Calculated properties

* Al1 Mn2 Si1 in I4/mmm, tetragonal: DFT-r2SCAN largest local moment 2.99 Bohr magnetons, spontaneous magnetization 0.00 T, absolute value of the spin polarization at EF 0.00 %, energy of the lowest non-ferromagnetic order relative to the ferromagnetic state -52 meV per magnetic atom
* Al3 N1 Zr5 in P63/mcm, hexagonal, (21-32) surface plane: DFT (LDA) WF 3.77 eV
* YFe4Al8 in I4/mmm: DFT-r2SCAN formation energy from the elements -0.38 eV per atom
* Ca2 I2 O1 in Ibam, orthorhombic: DFT-HSE06 computed bandgap 4.53 eV
* Tc3Os in P63/mmc: DFT-r2SCAN magnetic moment per atom 0.00 Bohr magnetons per atom
* ordered Mg0.125Zn0.875O in Cm, monoclinic: DFT-r2SCAN magnetic moment per atom 0.00 Bohr magnetons per atom
* Ga6 Pt7 Sc4 in Im-3m, cubic: DFT-r2SCAN formation energy from the elements -1.09 eV per atom
* Ba2MgP2 in Cmc21: r2SCAN+rVV10 formation energy from the elements -1.21 eV per atom
* cristobalite-type BPO4 in I-4, tetragonal, (100) surface plane: DFT-r2SCAN ionization potential 9.24 eV
* Cr4 Ge1 Se8 in F-43m, cubic: DFT-r2SCAN computed bandgap 0.00 eV
* Co1 Cu2 O5 Si1 in C2/c, monoclinic: r2SCAN+U formation energy from the elements -1.48 eV per atom
* Cr8 O21 in P-1, triclinic: r2SCAN+U modulus of rigidity 17 GPa, elastic modulus 43 GPa